HCO adsorbed on Ru(0001) precovered with 1.3 chd per nm², 1.59 nm² cell, chd: 1,3-cyclohexadiene
functional: rev-vdW-DF2
remark: an adsorbed state may be short-lived; the search may have missed a lower arrangement of the layer
shortest bond from adsorbate C to surface Ru: 1.98 Å
shortest bond from adsorbate O to surface Ru: 2.14 Å
C-H bond length within the adsorbate: 1.11 Å
C-O bond length within the adsorbate: 1.28 Å